Simulation summary

β-Si3N4 in P63/m, C on Si's site next to C on Si's site, charge +1, spin 1/2, about Cs symmetry, nucleus: C with 3 N at 1.36 to 1.40 Å, part of the defect, 2.67 Å from the atom with the most spin by r2SCAN on HSE06 geometries (remark: in a test radical the isotropic part was over 25% off the all-electron value) -> isotropic ¹³C hyperfine coupling constant 0.25 MHz, anisotropic ¹³C HFC A<sub>aniso</sub> (A∥ = A<sub>iso</sub> + 2A_aniso) 0.77 MHz
amorphous InGaZnO<sub>4</sub> quenched at 3 K/ps, O atom (bonded to 2 In, 1 Ga and 1 Zn; 2.87 Å from the defect) at an O vacancy holding one H (charge +1; as H on metal; the missing O was bonded to 2 In and 1 Zn; nearest metals Zn at 1.8 Å, In at 2.1 Å, In at 2.1 Å, Ga at 3.3 Å and Zn at 3.5 Å) by HSE06 on r2SCAN geometries (remark: such values missed their lab check; a learned potential made the glass) -> ¹⁷O quadrupolar coupling constant C_Q 2.92 MHz
gas-phase dissociation Te(iPr)Cl → Te(iPr) + Cl by r2SCAN-D4//ωB97X-D3(BJ) (remark: not checked against measurements; a structure keeps a stray imaginary mode) -> bond dissociation energy at 0 K 2.69 eV
an isolated pair of neutral Fe and Pd atoms, lowest electronic state found, head-on collision, by centre-of-mass energy by scalar-relativistic LDA (remark: not checked against measurements) -> distance of closest approach at 1000 eV 0.602 angstrom, distance of closest approach at 3000 eV 0.4262 angstrom
SiO<sub>2</sub> on the basal planes of 4H-SiC, Si atom (bonded to 4 O at 1.57 to 1.76 Å; 2.6 Å from the defect's centre; 5.4 Å into the amorphous SiO2 from the interface at the C face (000-1) of 4H-SiC) at an O vacancy (charge +2; 3.8 Å into the amorphous SiO2 from the interface at the C face (000-1) of 4H-SiC) in a stack by PBEsol ΔSCF on HSE06 geometries (remark: atoms' shifts narrowly missed their lab check; one small model of the interface; atoms move off their sites; the frozen core made Si's shifts 12% too large in test molecules; includes this model's interface dipole) -> ΔE<sub>B</sub>(Si 2p) relative to the mean E<sub>B</sub> inside the 4H-SiC without the defect 4.47 eV, initial-state (IS) core-level shift ΔE<sub>IS</sub> of Si 2p, with the mean binding energy inside defect-free 4H-SiC taken as zero 2.86 eV, Si 2p final-state shift with respect to the mean line in the interior of pristine 4H-SiC 1.61 eV
bare tungsten(110), reaction AcOH → C2H3O2* + H* (by C-H scission; AcOH = acetic acid), 1.13 nm² cell by RPBE//r2SCAN+rVV10 (remark: not checked against measurements) -> energy change from isolated reactants to adsorbed products, surface annealed -0.63 eV
oxygen interstitial close to the amorphous SiO<sub>2</sub>/amorphous InGaZnO<sub>4</sub> interface, 3.2 Å into the amorphous InGaZnO4 from interface 2, bonded to 2 In + 1 O at charge +1, bonded to 3 In + 1 Zn at charge -2 by HSE06 (remark: one site in one model) -> M<sub>tot</sub> (spin) for charge state -1 1 μB, shortest bond length of the O atom, to In, charge state -1 2.114 angstrom, net atomic charge on the O atom from IAO population analysis, charge state -1 -0.71 e, Hirshfeld spin population of the most spin-polarized atom, O, charge state -1 0.52 μB
InP (F-43m) with S on 1.56% of the P sites (3.1×10²⁰ cm⁻³), periodic array of neutral dopants, at the undoped r2SCAN+rVV10 lattice, no spin-orbit coupling by r²SCAN (remark: the same calculation in HSE06 missed its lab check; the Fermi level is uncertain; the sampled k-points may miss some valleys) -> Fermi energy measured from the top of the valence band 1.886 eV, blue shift of the absorption edge 0.883 eV
amorphous WO<sub>3</sub> with 4.1 × 10¹⁴ OH/cm² (model of W native oxide), inhibitor layer of acetylacetone (enol) (bound by Hacac → C5H7O2* + H*), 1.46 nm² cell by ωB97M-V//r2SCAN+rVV10 (remark: r2SCAN+rVV10 missed its lab check on layers' densities and losses; one more molecule would fit; one patch of a glass that a learned potential made; this layer may not form) -> saturation uptake per unit area, until sites run out or further molecules gain over 0.5 eV less than the first 0.7 molecules per nm²
polar Pca2₁ ZrO<sub>2</sub> containing Mg on 3.12% of cation sites together with compensating O-site vacancies on 1.56% of O sites, (001) film at -3% biaxial strain, one quasi-random Zr31MgO63 cell, uniform polarization reversal with the polar and spacer layers swapping roles by LDA (remark: the same calculation in r2SCAN+rVV10 missed its lab check; real films switch at far lower fields) -> intrinsic coercive field from the maximum slope of the switching path, forward 14.3 MV/cm, theoretical intrinsic coercivity from the steepest slope of the polarization-reversal path, backward 11.2 MV/cm
amorphous In-Ga-Zn oxide (In:Ga:Zn = 4:1:1), In atom (bonded to 6 O; 3.44 Å from the defect) at interstitial H (charge -1; as a hydroxyl; nearest metals Zn at 2.3 Å, Ga at 2.5 Å, In at 2.5 Å, Zn at 2.7 Å and Ga at 2.8 Å) by r²SCAN (remark: not checked against measurements; a learned potential made the glass; it may ionize in a larger cell; metals trap two of the electrons, and in HSE06 such forms are almost never as stable as charge +1; without the cell's charged background, about 0.2 eV higher per unit of positive charge; with the core hole its sign may differ) -> initial-state chemical shift of the In 1s binding energy from its mean in the defect-free film -0.14 eV, defect-induced initial-state shift in the In 1s binding energy of the same atom 0.13 eV
wurtzite ZnO in P63mc, As on Zn's site, charge +1, no free-carrier scattering, 1e20 defects/cm³ by r2SCAN + T-matrix and Boltzmann transport (remark: this method missed its lab check on dopants that give free carriers; the longest shear waves are probably too slow) -> mode-averaged phonon scattering rate at 0.5 THz due solely to defect-induced mass disorder 0.00027 ns⁻¹, mode-averaged phonon scattering rate at 1 THz due solely to defect-induced mass disorder 0.0041 ns⁻¹
bare TiN(100) versus amorphous Al2O3 with 7.2 OH per nm², initial uptake of bis(tert-butylimido)bis(dimethylamido)molybdenum after the inhibitor 3-hexyne (100 Pa; a full layer wherever it stays), precursor at 10 Pa by transition-state theory on optB88-vdW//r2SCAN+rVV10 (no better than guessing on published processes) (remark: r2SCAN+rVV10 missed its lab check on sticking probabilities; first steps on ideal surfaces, not a film's selectivity; one patch of a glass that a learned potential made; the slab has a lower form; this approach missed its lab check on selectivity; uptake on TiN(100) is rough) -> log₁₀(r(TiN(100))/r(Al<sub>2</sub>O<sub>3</sub>)), T = 150 °C -27.7, log₁₀(r(TiN(100))/r(Al<sub>2</sub>O<sub>3</sub>)), T = 250 °C -25.1
gas-phase bond fission of IrH(PF<sub>3</sub>)<sub>3</sub> yielding Ir(PF<sub>3</sub>)<sub>3</sub> + H by PBE0-D3(BJ)//ωB97X-D3(BJ) (remark: not checked against measurements) -> bond dissociation energy at 0 K 3.40 eV
gas-phase reaction AsMe2(nPr) → AsMe2 + nPr by a collision-limit estimate on CCSD(T)//PBE0-D3(BJ) (remark: not checked against measurements) -> upper limit of log10 k∞ (k∞ in s⁻¹) at 200 °C -9.5, upper limit of log10 k∞ (k∞ in s⁻¹) at 300 °C -4.4, upper limit of log10 k∞ (k∞ in s⁻¹) at 400 °C -0.8
silicon–oxygen bond rupture by the combined action of HF and H<sub>3</sub>PO<sub>4</sub> in water for the Si(CH<sub>3</sub>)<sub>3</sub>–OSiH<sub>3</sub> cluster representing a low-k organosilicate, 3 further explicit waters, etchant at 1 mol/L, its parts already together, direct path with no adduct by r2SCAN-D4/SMD//B3LYP-D4 (remark: this method missed its lab check) -> free energy of the pre-reaction complex with respect to the isolated reactants at 25 °C 21.4 kJ mol⁻¹, G(TS) − G(separated reactants) for Si–F bond making, Si–O bond breaking and 4 H transfers at 25 °C 93.8 kJ mol⁻¹, ΔG of the product complex vs. separated reactants (25 °C) 21.5 kJ mol⁻¹
amorphous ternary oxide containing indium and zinc in a mole ratio of 1 to 2, O atom (of a hydroxyl; neighbours Zn at 1.90 Å (which has 4 O), Zn at 2.05 Å (4 O); H at 1.007 Å; 1.01 Å from the defect) at interstitial H (charge -1; as a hydroxyl; nearest metals Zn at 2.3 Å, Zn at 2.4 Å, Zn at 2.5 Å, In at 2.8 Å and Zn at 3.0 Å) by r2SCAN ΔSCF (remark: a learned potential made the glass; metals trap two of the electrons, and in HSE06 such forms are almost never as stable as charge +1; without the cell's charged background, about 0.2 eV higher per unit of positive charge) -> O 1s core-level binding energy shift relative to the O average in the defect-free film 0.68 eV
a-Al<sub>2</sub>O<sub>3</sub> slab with 7.2 surface OH per nm², reaction C2H5O* + H* → EtOH at a full inhibitor layer of ethanol (bound by EtOH + OH* → C2H5O* + H2O; 5.4 per nm²), 1.11 nm² cell by optB88-vdW//r2SCAN+rVV10 (remark: r2SCAN+rVV10 missed its lab check on layers' densities and losses; one patch of a glass that a learned potential made; the slab has a lower form) -> reaction barrier 0.26 eV, reaction energy with products adsorbed 0.00 eV, reaction energy to the separated products 0.88 eV, desorption energy of the gaseous by-product 0.88 eV
wurtzite-type GaN with yttrium substituted on 33.3% of the cation sites, (0001) film at +1% biaxial strain, one quasi-random Ga32Y16N48 cell, single domain by r²SCAN (remark: the same calculation in r2SCAN+rVV10 missed its lab check) -> out-of-plane d<sub>33</sub>,f of a substrate-clamped film 9.65 pm/V
the gas-phase dissociative ionization e⁻ + PMe2(NCO) → PMe(NCO)⁺ + CH3 + 2 e⁻ by CCSD(T)//ωB97X-D3(BJ) (remark: not checked against measurements) -> E<sub>th</sub> (thermochemical, 0 K) 10.89 eV
gaseous CFBr3⁻, doublet, anion of: tribromofluoromethane by ωB97X-D3(BJ) -> largest ∠Br–C–F 108 deg
anatase (O<sub>2</sub>Ti), missing Ti atom (V<sub>Ti</sub>), charge 0, spin 1, about C1 symmetry by HSE06 (remark: such values missed their lab check; the state is in doubt; not corrected for spin contamination; values under 150 MHz may be the supercell's) -> D<sub>SS</sub> 57268 MHz, magnitude of the zero-field splitting parameter E (spin-spin contribution only) 105 MHz
one Al atom on free-standing pristine monolayer MoS<sub>2</sub> in the 1H phase, under 4% biaxial tension, where it lands, in a periodic sheet of 81 atoms by HSE06+rVV10 on r2SCAN+rVV10 geometries (remark: the spin state depends on the k-mesh) -> HOMO energy relative to the vacuum level on the atom's side -5.11 eV, LUMO energy relative to the vacuum level on the atom's side -4.77 eV
bare GaAs film surface, (110) orientation, reaction HfCl4 → HfCl3* + Cl* (dissociative adsorption), 1.35 nm² cell by r2SCAN+rVV10 (remark: this method missed its lab check on barriers) -> activation barrier from the adsorbed state 0.47 eV, TS energy vs. separated reactants -0.70 eV, ΔE‡_rev (referenced to an intermediate) 0.33 eV, maximum uphill energy along the reaction pathway, from any state to any later one 0.47 eV
monoclinic (P21/c) ZrO<sub>2</sub> with Al on 6.25% of cation sites and F on 3.12% of anion sites, stress-free, one quasi-random Zr30Al2O62F2 cell by PBEsol (remark: not checked against measurements) -> smallest pseudocubic lattice constant 5.118 angstrom, intermediate edge length of the pseudocubic cell 5.162 angstrom, longest pseudocubic axis 5.312 angstrom
a-SiO<sub>2</sub> with 4.1 surface OH sites per nm², band of the O-H stretch of hydrogen-bonded OH bonded to Si (the 3rd highest in wavenumber of 3 such; one mode per cell) at the reacting site after the step O-H* + SiMe3(NMe2) → O-SiMe2(NMe2)* + CH4, 1.5 nm² cell by rev-vdW-DF2 (remark: one small patch, and a learned potential made the glass; the product may have lower forms) -> average interatomic distance in the bonds that stretch 1.057 angstrom
cristobalite-like GeSe2 in I-42d, interstitial Mg by r2SCAN+rVV10 -> Bader charge of the Mg atom in charge state +2 1.65 e, Bader charge of the Mg atom in charge state 0 1.65 e
Ge-site-doped SiGe (F-43m) with 7.3×10²⁰ Ga atoms per cm³ (3.12% of that sublattice), ordered alloy, periodic array of neutral dopants, at the undoped r2SCAN lattice, no spin-orbit coupling by r²SCAN (remark: not checked against measurements) -> Fermi level position below the VBM in a rigid-band model of the undoped host with the same number of holes 0.296 eV, D(E<sub>F</sub>) for rigid bands of the pure host at matched hole density 4e+21 per eV per cm³
the Σ79 (11 1 6)[11-2] symmetric tilt grain boundary in bcc Ta by RPBE (remark: not checked against measurements) -> work of separation per unit area 3.36 J m⁻²
gas-phase RuF2(CO) fragmentation yielding RuF2 and CO by CCSD(T)//ωB97X-D3(BJ) (remark: not checked against measurements) -> bond dissociation energy at 0 K 0.93 eV
HfZrO4 in Pc, vacancy of Zr next to interstitial H, an ordered alloy, in its lowest form at each charge by DD-r2SCAN (remark: not checked against measurements) -> relaxation volume in charge state -3 with the Fermi level at the valence band maximum 6.7 Å³, relaxation volume for q = -3, E<sub>F</sub> at the CBM 0.3 Å³, formation energy shift per percent of tensile biaxial (001) strain, q = -3, at E<sub>F</sub> = E<sub>V</sub> -59 meV/%, strain derivative of the defect formation energy under uniaxial tension along [100], charge state -3, Fermi level at the VBM 32 meV/%
oxidative addition reaction MoBr<sub>4</sub> + NH<sub>3</sub> → MoH(NH<sub>2</sub>)Br<sub>4</sub> in the gas phase by r2SCAN-D4//ωB97X-D3(BJ) (remark: the same calculation in ωB97M-V missed its lab check on activation energies) -> H(TS) − H(separated reactants) at 298 K on the singlet (S = 0) surface 141.1 kJ mol⁻¹